DFT results

| crystal | space group | case | theory | remark | result |
|---|---|---|---|---|---|
| cubic BAs | No. 216 | Bi substitutional on As (Bi<sub>As</sub>) | r2SCAN | - | Bader charge of the Bi atom (defect charge 0) 0.36 e |
| an extra Rh atom in hydrogenated amorphous carbon (a-C:H) with 36% H | - | charge +1, Fermi level at mid-gap, mean over cells' lowest sites | HSE06 on r2SCAN geometries | not checked against measurements; the glass is a bond-switching model; the glass settled further in some cells | solution energy (against a free Rh atom) -1.93 eV |
| (0001)-oriented beta-Si<sub>3</sub>N<sub>4</sub> with surface concentrations of 6.0 NH<sub>2</sub>/nm2 and 6.0 NH/nm2 | - | reaction N-H* + InCp → N-In* + CpH (first ligand exchange), 1.50 nm² supercell | HSE06-D3(BJ)//r2SCAN+rVV10 with a ωB97M-V cluster correction | not checked against measurements | adsorption energy before reaction (negative if bound) -0.51 eV; reaction energy (from the separated reactants to the separated products) 0.77 eV; reaction energy (from the separated reactants to the adsorbed products, before desorption) 0.31 eV; desorption energy of the gaseous product 0.46 eV |
| Zn/Ti co-substituted wurtzite GaN with cation-site fractions of 8.33% Zn and 8.33% Ti | - | (0001) film, biaxial strain ε = -2%, one Ga<sub>40</sub>Zn<sub>4</sub>Ti<sub>4</sub>N<sub>48</sub> quasirandom cell, lowest-lying unconstrained +P to −P path found, 48 f.u. | HSE06 on r2SCAN+rVV10 geometries | not checked against measurements | switching barrier 106.1 meV per formula unit |
| Al<sub>8</sub>SbAs<sub>7</sub> | No. 216 | C substitutional on Sb (C<sub>Sb</sub>), ordered structure, atoms exchanged with the bulk elements | r2SCAN with HSE06 band edges | not checked against measurements | formation energy with Fermi level in mid gap 0.76 eV; most stable charge with Fermi level in mid gap -1 e |
| clean Si(001)-2×1, with its top layer of As | - | reaction In (adatom) + As (top layer) → In (top layer) + As (adatom) (incorporation of an adatom), 2.36 nm² cell | r2SCAN+rVV10 | not checked against measurements | incorporation energy (negative if favourable) 0.63 eV |
| α-quartz SiO<sub>2</sub>(0001) surface with 9.7 F atoms/nm² | - | etch step (*O)2SiF2 + HF(g) + NH3(g) → (*O)SiF3 + *OH + NH3(g) (HF breaking the Si-O back bond, with NH3 as the proton's relay), 1.44 nm² surface cell | RPBE//r2SCAN+rVV10 | not checked against measurements | reaction energy (from the separated reactants to the separated products) 0.29 eV; reaction energy (from the separated reactants to the separated products, at the best site found) -0.08 eV; reaction energy (from the separated reactants to the adsorbed products, before desorption) 0.02 eV |
| HfSiO4 | I41/amd | La on Hf's site next to interstitial H, in its lowest form at each charge | DD-r2SCAN | not checked against measurements | relaxation volume (charge 0) 19.2 Å³; slope of the formation energy with tensile biaxial strain in the (001) plane (charge 0) -440 meV/%; slope of the formation energy with tensile strain under uniaxial stress along [100] (charge 0, minimum over orientations) -244 meV/%; slope of the formation energy with tensile strain under uniaxial stress along [100] (charge 0, maximum over orientations) -173 meV/% |
| fragmentation of adsorbed Ti(CH<sub>3</sub>)Cl<sub>3</sub> into adsorbed Ti(CH<sub>3</sub>)Cl<sub>2</sub> and one chlorine adatom on the Si-terminated (111) face of C54 TiSi<sub>2</sub> precovered with titanium at an areal density of 17.6 atoms/nm² | - | surface cell area 1.36 nm² | rev-vdW-DF2 | the program warned about an electronic state | Ti-Cl distance in the transition state (breaking bond) 3.44 Å; magnitude of the transition state's imaginary frequency (rigid slab) 79 cm-1; net Bader charge on the adsorbate in the transition state -2.07 e; zero-point correction to the forward barrier -0.02 eV |
| ZnTe | F-43m | Si on Zn's site, neutral, Si relaxed off the site, like an interstitial beside a vacancy | PBEsol | - | distance from Si to Te (the 3 nearest Te among the neighbors of Si and of its starting site) 2.69 Å; stretching force constant between Si and Te (the 3 nearest Te among the neighbors of Si and of its starting site) 3.7 eV/Å²; distance from Si to Zn (the 3 nearest Zn among the neighbors of Si and of its starting site) 3.04 Å; stretching force constant between Si and Zn (the 3 nearest Zn among the neighbors of Si and of its starting site) 0.7 eV/Å²; distance from Si to Te (the 4th nearest Te among the neighbors of Si and of its starting site) 4.23 Å; stretching force constant between Si and Te (the 4th nearest Te among the neighbors of Si and of its starting site) 0.1 eV/Å² |
| ceria (CeO₂) | Fm3̄m | substitutional Ag impurity at the Ce site | r2SCAN | - | distance from the Ag atom to its nearest neighbour, O (charge +4) 1.95 Å; displacement of the Ag atom from the lattice site (charge +4) 0.88 Å; distance from the Ag atom to its nearest neighbour, O (charge -1) 1.98 Å; displacement of the Ag atom from the lattice site (charge -1) 1.03 Å |
| a shorted capacitor of polar (Pca21) HfO2 (001) between RuAl(110) electrodes | - | 8 cation planes thick, CsCl-type RuAl strained to fit the film, abrupt single-domain model, polarization counted from cubic fluorite, polarized from bottom to top, with one O moved from the film's outermost layer into the electrode at the top interface, one per 79 Å², neutral cell | r2SCAN+rVV10 | this method missed its lab check | energy to move that O into the electrode 2.39 eV |